Calculated properties

Within HSE06, tetragonal K3CrF7 in No. 127 (opposite spins on successive (100) layers) is found to have a magnetic moment of 0.00 μB per atom.

NiAs-type CrSe in P63/mmc was studied in LDA (remark: not the ground state), where its magnetic moment equals 1.93 μB per atom.

Within PBEsol, orthorhombic Mg5CuO6 in No. 65 (at a pressure of 5 GPa) is found to have a magnetic moment of 0.04 μB per atom.

monoclinic BiMnS3 in No. 12 (+1.5% equibiaxial strain in (010)) was studied in LDA, where its magnetic moment equals 0.00 μB per atom.

Within PBE+U, rhombohedral Rb3Co2NiF9 in No. 166 is found to have a magnetic moment of 0.53 μB per atom.

Within PBEsol, tetragonal MnCd2S3 in No. 119 is found to have a magnetic moment of 0.00 μB per atom.

Within PBE, tetragonal LaFe9Si4 in No. 140 is found to have a magnetic moment of 0.79 μB per atom.

Hf2ZrVSe8 in P-3m1 was studied in r²SCAN, where its magnetic moment equals 0.09 μB per atom.

hexagonal MnGa2SiO6 in No. 187 (at a pressure of 3 GPa) was studied in PBEsol, where its magnetic moment equals 0.42 μB per atom.

Within r2SCAN+rVV10, cubic FeSe in No. 225 (remark: not the ground state) is found to have a magnetic moment of 1.95 μB per atom.

tetragonal RhNiCu in No. 107 was studied in LDA, where its magnetic moment equals 0.24 μB per atom.

Within rev-vdW-DF2, trigonal VMoSeTe3 in No. 156 (keeping the WMoSeTe3 lattice) is found to have a magnetic moment of 0.14 μB per atom.